DFT results

Compound; Symmetry; System; Functional; Electron affinity [eV]
alpha-platinum dioxide; P-3m1; 2D sheet, 1L; r2SCAN+D3(BJ); 5.30
aluminum chloride (AlCl3); -; 2D sheet; BLYP; 2.51
Ca4CTeI2 (010); C2/m; 8.3 Å thick film; PBEsol; 1.65
CdSbS2Cl (001); Pnma; 12.8 Å thick film; MS2; 4.56